Calculated properties

When an O atom (bonded to 1 In and 3 Zn; 3.00 Å from the defect) at interstitial H (charge -1; as H on metal; nearest metals Ga at 1.6 Å, Zn at 2.3 Å, Zn at 2.5 Å, In at 3.1 Å and Ga at 3.1 Å) in amorphous phase of InGaZnO$_4$ (270 K/ps quench) is calculated with HSE06 on r2SCAN geometries (remark: such values missed their lab check; a learned potential made the glass; usually not the lowest form at this charge), the ¹⁷O C_Q is 2.39 MHz.